First-principles data

## Ge3O4Sn (R3)
rMS-RPBEl results
energy of mixing from SnO and GeO in the P213 structure: -10.81 meV/atom